DFT results

a-InGaZnO₄ obtained at a quenching rate of 3 K ps⁻¹, O atom (bonded to 2 In, 1 Ga and 1 Zn; 3.16 Å from the defect) at an O vacancy (charge 0; the missing O was bonded to 3 In; nearest metals In at 1.7 Å, In at 2.1 Å, In at 2.4 Å, Ga at 2.9 Å and Ga at 3.5 Å) | LAK on r2SCAN geometries (remark: such values missed their lab check; a learned potential made the glass; the sign means little, as η is near 1) | quadrupole coupling C_Q of ¹⁷O: -1.55 MHz